ScBr (space group R3̄m, no. 166)
functional: r2SCAN+rVV10
calculated band gap: 0.00 eV

Ra3Ta4O12 (space group Im-3m)
functional: r2SCAN
calculated band gap: 0.00 eV